Computed values

| formula | symmetry | system | method | remark | result |
|---|---|---|---|---|---|
| YNi<sub>2</sub>Cu<sub>4</sub> | - | (101) slab, ca. 8 Å thick, in the ordered crystal's own setting, outermost Cu sites occupied by Pd | MS-PBEl | doubtful | density of states within about 0.2 eV of the Fermi level 0.814 states/eV per atom |
| PdAu3 | P63/mmc | (10-10) surface, 9.8 Å film | MS0 | - | density of states within about 0.2 eV of the Fermi level 0.326 states/eV per atom |
| Y7Pd2Se2 | Imm2 | (010) surface, 7.6 Å film | DFT (PBEsol) | - | density of states within about 0.2 eV of the Fermi level 1.301 states/eV per atom |
| TaIrSi | Pnma | (110) facet, thickness t = 8.1 Å | DFT (r2SCAN) | - | density of states within about 0.2 eV of the Fermi level 0.557 states/eV per atom |
| Co<sub>3</sub>Ni | P6<sub>3</sub>/mmc | (0001) facet, thickness t = 7.9 Å | hybrid DFT (HSE06) | doubtful: the cells may be in different spin or electronic states, so their differences needn't come from the stated change | density of states within about 0.2 eV of the Fermi level 0.216 states/eV per atom; spin polarisation near the Fermi level 8.23 %; largest spin moment on one atom 2.159 μB |
| Ca<sub>2</sub>Au<sub>2</sub>Zn | P4/mbm | - | DFT (PBEsol) | - | density of states within about 0.2 eV of the Fermi level 0.517 states/eV per atom |
| CaScPt<sub>2</sub>Al | I-4m2 | (100) facet, thickness t = 8.3 Å | DFT (PBEsol) | - | density of states within about 0.2 eV of the Fermi level 0.612 states/eV per atom |
| YPtPdIn | F-43m | (110) facet, thickness t = 4.7 Å | HSEsol | - | density of states within about 0.2 eV of the Fermi level 0.370 states/eV per atom |
| Ti<sub>2</sub>Mo<sub>2</sub>N<sub>3</sub> | I4/mmm | (100) facet, thickness t = 10.5 Å | hybrid DFT (HSE06) | - | density of states within about 0.2 eV of the Fermi level 0.390 states/eV per atom |
| ZrNi<sub>2</sub>Si<sub>2</sub> | P4/nmm | - | r2SCAN+rVV10 | - | density of states within about 0.2 eV of the Fermi level 0.395 states/eV per atom |
| Sr<sub>2</sub>LaAg<sub>6</sub> | - | (10-10) slab, thickness ≈ 14 Å, indexed as {11-20} in the underlying hexagonal cell, Cu substituted for the outermost Ag | hybrid DFT (HSE06) | doubtful | density of states within about 0.2 eV of the Fermi level 0.388 states/eV per atom |
| ScFeAl<sub>2</sub> | P4/mmm | (110) facet, thickness t = 8.3 Å | DFT-LDA | - | density of states within about 0.2 eV of the Fermi level 1.166 states/eV per atom; spin polarisation near the Fermi level -28.16 %; largest spin moment on one atom 1.874 μB |
| ZrAg<sub>5</sub> | C2/m | (100) facet, thickness t = 13.1 Å | optB88-vdW | - | density of states within about 0.2 eV of the Fermi level 0.553 states/eV per atom |
| InSn<sub>2</sub> | I4/mmm | (001) facet, thickness t = 7.4 Å | DFT (PBEsol) | doubtful | density of states within about 0.2 eV of the Fermi level 0.695 states/eV per atom |
| Sc<sub>2</sub>Co<sub>2</sub>Si | Immm | (100) facet, thickness t = 3.8 Å | DFT-LDA | - | density of states within about 0.2 eV of the Fermi level 0.840 states/eV per atom |
| IrCu | C2/m | - | r2SCAN+SOC | - | density of states within about 0.2 eV of the Fermi level 0.988 states/eV per atom |
| TaMoSi | P-62m | - | v2-sregTM | - | density of states within about 0.2 eV of the Fermi level 0.350 states/eV per atom |
| Hf<sub>5</sub>Zn<sub>3</sub> | P4/mmm | (110) facet, thickness t = 11.3 Å | DFT (r2SCAN) | - | density of states within about 0.2 eV of the Fermi level 0.803 states/eV per atom |
| VNiGe | Pnma | (010) facet, thickness t = 7.2 Å | DFT (r2SCAN) | doubtful | density of states within about 0.2 eV of the Fermi level 0.610 states/eV per atom; spin polarisation near the Fermi level 23.19 %; largest spin moment on one atom 2.347 μB |
| BaPd<sub>2</sub>Al | Pmmn | (010) facet, thickness t = 10.4 Å | DFT (r2SCAN) | - | density of states within about 0.2 eV of the Fermi level 0.495 states/eV per atom |
| Mn<sub>2</sub>CoZn | - | (110) slab, ~8 Å thick | HSE12s | - | density of states within about 0.2 eV of the Fermi level 0.319 states/eV per atom; spin polarisation near the Fermi level -2.66 %; largest spin moment on one atom 4.321 μB |
| AgSn<sub>4</sub>Se<sub>5</sub> | I4/m | - | DFT-LDA | - | density of states within about 0.2 eV of the Fermi level 0.356 states/eV per atom |
| RuIr | I4<sub>1</sub>/amd | (110) facet, thickness t = 5.4 Å | DFT (PBEsol) | - | density of states within about 0.2 eV of the Fermi level 1.214 states/eV per atom |
| Fe<sub>4</sub>Co<sub>3</sub>PtNi<sub>2</sub> | Amm2 | (010) facet, thickness t = 3.6 Å | hybrid DFT (HSE06) | - | density of states within about 0.2 eV of the Fermi level 0.204 states/eV per atom; spin polarisation near the Fermi level 3.24 %; largest spin moment on one atom 3.357 μB |
| CeScSi | I4/mmm | (001) surface, 7.8 Å film | DFT (PBEsol) | doubtful | density of states within about 0.2 eV of the Fermi level 3.479 states/eV per atom; largest spin moment on one atom 0.980 μB |
| B2 ScAg | Pm-3m | (110) surface, 12.0 Å film | DFT-LDA | - | density of states within about 0.2 eV of the Fermi level 1.006 states/eV per atom |
| RhCu<sub>4</sub>Al<sub>5</sub> | P4/m | - | vdW-DF | - | density of states within about 0.2 eV of the Fermi level 0.235 states/eV per atom |
| Sc4Ru2PdGa | R-3m | (11-20) surface, 11.4 Å film | HSEsol | - | density of states within about 0.2 eV of the Fermi level 0.484 states/eV per atom |
| YScCu | I4mm | - | DFT (PBEsol) | - | density of states within about 0.2 eV of the Fermi level 1.407 states/eV per atom; mean Fermi velocity 1.872 10⁵ m/s; shear modulus (Hill average) 30.24 GPa; Young's modulus (Hill average) 78.52 GPa; elastic constant C11 95.26 GPa; elastic constant C12 53.59 GPa |
| Ca<sub>2</sub>RhAl<sub>3</sub> | P6<sub>3</sub>/mmc | (10-10) facet, thickness t = 9.6 Å | DFT (PBEsol) | - | density of states within about 0.2 eV of the Fermi level 0.623 states/eV per atom |
| Sc4TiIr5 | P4/mmm | (110) surface, 4.4 Å film | DFT-LDA | doubtful | density of states within about 0.2 eV of the Fermi level 0.633 states/eV per atom |
| Co<sub>3</sub>PdNi<sub>2</sub> | P4/mmm | - | hybrid DFT (HSE06) | - | density of states within about 0.2 eV of the Fermi level 0.511 states/eV per atom; spin polarisation near the Fermi level -57.44 %; largest spin moment on one atom 2.210 μB |